rev-vdW-DF2 run on BCl3/Pd(111), clean surface, coverage 0.95 × 10¹⁴ cm⁻², molecular state finished: shortest bond from adsorbate B to surface Pd = 2.05 Å